Task: estimate the r2SCAN ΔSCF result for a Zn atom (with a share of the trapped electrons; neighbours O at 1.96, 2.01 and 2.13 Å; nearest metal Zn at 2.41 Å; 2.05 Å from the defect) at an O vacancy with one H 2.2 Å away (charge -1; as H on metal; the missing O was bonded to 1 Ga and 3 Zn; the metals nearest to the vacant site are Zn at 1.5 Å, Zn at 1.9 Å, Zn at 2.1 Å, Ga at 2.3 Å and Ga at 3.4 Å) in amorphous oxide of Ga and Zn in the atomic ratio 1:1 (remark: not checked against measurements; a learned potential made the glass; the structure isn't a minimum in HSE06; metals trap two of the electrons; without the cell's charged background, about 0.2 eV higher per unit of positive charge).
Answer: Zn 2p binding energy relative to the average for zinc in the defect-free film -0.16 eV